Calculated properties

r²SCAN+rVV10 on r²SCAN geometries gives cleavage through a sheet of interstitial O in the (111) plane of Al [Fm-3m] (3.63 O per nm² or 1 per 4 primitive cells of the plane, neutral cell, cut between atomic planes 2.30 Å apart) (remark: not checked against measurements) a change in rigid work of separation per O atom relative to the pure crystal of -0.93 eV, a σ_max of the rigid traction–separation curve (estimated at the r²SCAN peak position) of 10.9 GPa and a relative shift of the maximum traction from the pure-crystal value, estimated at the opening of maximum traction in r2SCAN of -22.2 %.